| Compound | Symmetry | Case | Functional | Calculated electronic band gap [eV] | experiment |
|---|---|---|---|---|---|
| Cs₂CuSbSe₄ | Fddd, orthorhombic | - | DFT (r2SCAN) | 0.69 | - |
| Na₂InIrS₄ | R3̄m, rhombohedral | start: r²SCAN | GW (G0W0@r2SCAN) | 2.30 | - |
| SiC | P3̄m1, trigonal | - | DFT (r2SCAN) | 1.90 | SiC (α, P63mc): band gap 3.1 eV (300 K) |
| PbZrMoO₆ | R3m, rhombohedral | - | DD-RSH-CAM with spin-orbit coupling | 3.71 | - |
| SrMn₂OTe₂ | Pmmn, orthorhombic | - | hybrid DFT (HSE06) | 2.78 | - |
| CuPd3O4 | Pmna | - | hybrid DFT (HSE06) | 1.78 | - |
| Bi₁₀Mo₃O₂₄ | C2, monoclinic | - | hybrid DFT (HSE06) | 4.00 | - |
| Ti₆Fe₁₅Si₇ | R3̄, rhombohedral | - | DFT (r2SCAN) | 0.00 | - |
| MgGa₂Se₂Br₂ | R3̄m, rhombohedral | - | hybrid DFT (HSE06) | 2.46 | - |
| (Se6)(Te3Se3) | R3 | - | hybrid DFT (HSE06) | 1.76 | - |
| ZnSc₈Hf₆N₁₅ | R3m, rhombohedral | - | DFT (r2SCAN) | 0.00 | - |
| Sr₂TiTa₂WO₁₂ | P3, trigonal | - | hybrid DFT (HSE06) | 5.25 | - |
| BaGeO₂ | Cmcm, orthorhombic | - | DFT (r2SCAN) | 0.78 | - |
| Ag₃Sn₅P₆ | I4̄3m, cubic | - | hybrid DFT (HSE06) | 0.98 | - |
| ZnBeS₂ | P4̄m2, tetragonal | - | G0W0 with spin-orbit coupling | 4.62 | - |
| HgCd₂S₃ | I4̄m2, tetragonal | - | hybrid DFT (HSE06) | 1.50 | - |